Computed values

Formula & Case & Theory & Remark & ¹H Fermi contact hyperfine coupling [MHz] & Principal hyperfine parameter A$_{ii}$ of ¹H (smallest in magnitude) [MHz] & A$_{mid}$(¹H) (hyperfine principal value of intermediate magnitude) [MHz] & ¹H hyperfine interaction along the principal axis of strongest coupling [MHz] \\
\hline
amorphous InGaZnO4 & H atom (neighbours Zn at 1.65 Å (which has 3 O), In at 2.02 Å (5 O); nearest O at 2.51 and 2.53 Å; H at 1.91 Å) with the most spin in its sphere at an O vacancy holding two H (charge +1; as two H on metals; the missing O was bonded to 3 In and 1 Zn; nearest metals Zn at 1.7 Å, In at 2.3 Å, In at 2.3 Å, In at 2.5 Å and Zn at 3.0 Å) & HSE06 on r²SCAN geometries & a learned potential made the glass; the structure isn't a minimum in HSE06; this form is never the stable one in HSE06 & 677 & 674 & 676 & 681 \\